At the r2SCAN+U shifted to the HSE06 gap level, LaMo2O6 [P21] shows a calculated absorption onset relative to the band gap of 0.05 eV, a direct absorption edge (α = 10 μm⁻¹) of 2.05 eV, a coefficient of direct absorption for 589 nm light of 17 per μm and a limiting efficiency of a 0.5-micrometre-thick solar cell based on the direct absorption spectrum of 24.9 %.
According to r2SCAN+rVV10 shifted to the HSE06 gap, YSc2In3Se6 [C2/m] has a calculated absorption onset relative to the band gap of 1.00 eV, a direct absorption edge (α = 10 μm⁻¹) of 2.28 eV, a coefficient of direct absorption for 589 nm light of 6.5 per μm and a limiting efficiency of a 0.5-micrometre-thick solar cell based on the direct absorption spectrum of 9.1 %.
At the r2SCAN shifted to the HSE06 gap level, TlIrTeO6 [Imma] shows a calculated absorption onset relative to the band gap of 0.19 eV and a direct absorption edge (α = 10 μm⁻¹) of 1.59 eV.
According to r2SCAN+rVV10 shifted to the HSE06 gap, Li3CeSc2Te6 [C2/m] has a calculated absorption onset relative to the band gap of 1.18 eV, a direct absorption edge (α = 10 μm⁻¹) of 2.86 eV, a coefficient of direct absorption for 589 nm light of 0.28 per μm and a limiting efficiency of a 0.5-micrometre-thick solar cell based on the direct absorption spectrum of 11.6 %.
At the r2SCAN shifted to the HSE06 gap level, CaYCuS3 [Pnma] shows a calculated absorption onset relative to the band gap of 0.18 eV, a direct absorption edge (α = 10 μm⁻¹) of 3.20 eV, a coefficient of direct absorption for 589 nm light of 0.015 per μm and a limiting efficiency of a 0.5-micrometre-thick solar cell based on the direct absorption spectrum of 15.4 %.
According to r2SCAN shifted to the HSE06 gap+SOC, Cs2PbHg2Te4 [C2/m] has a calculated absorption onset relative to the band gap of 0.21 eV, a direct absorption edge (α = 10 μm⁻¹) of 2.14 eV, a coefficient of direct absorption for 589 nm light of 9.2 per μm and a limiting efficiency of a 0.5-micrometre-thick solar cell based on the direct absorption spectrum of 25.6 %.
At the r2SCAN shifted to the HSE06 gap level, Sr4TiN4 [P-1] shows a calculated absorption onset relative to the band gap of 0.40 eV, a direct absorption edge (α = 10 μm⁻¹) of 3.04 eV, a coefficient of direct absorption for 589 nm light of 0.00 per μm and a limiting efficiency of a 0.5-micrometre-thick solar cell based on the direct absorption spectrum of 12.9 %.
At the r2SCAN shifted to the HSE06 gap level, ZrTiPd2Sn2 [Pm] shows a calculated absorption onset relative to the band gap of 0.66 eV, a direct absorption edge (α = 10 μm⁻¹) of 1.52 eV, a coefficient of direct absorption for 589 nm light of 71 per μm and a limiting efficiency of a 0.5-micrometre-thick solar cell based on the direct absorption spectrum of 13.4 %.